Calculated properties

DFT (LDA) gives HfIr3 (Pm-3m) a computed E_gap of 0.0 eV.